When Ti₃S₂Se₄ (space group P3̄m1) is calculated with HSE06+D3(BJ), the stiffness matrix element C33 is 65.89 GPa, the stiffness matrix element C44 is 25.32 GPa and the Poisson's ratio ν_H in the Hill approximation is 0.186.